* c-Si, B–Cr defect pair (B_{Si}–Cr_{i}), charge +1, spin 2, about Cs symmetry, nucleus: Si with 1 B at 2.19 Å, 3 Si at 2.38 to 2.45 Å and 1 Cr at 2.61 Å, 2.61 Å from the atom with the most spin: HSE06 Voronoi spin population of the atom 0.036 electrons, integrated s spin density inside the atomic PAW sphere -0.001 electrons, spin-up minus spin-down p occupation in the atom's PAW sphere 0.006 electrons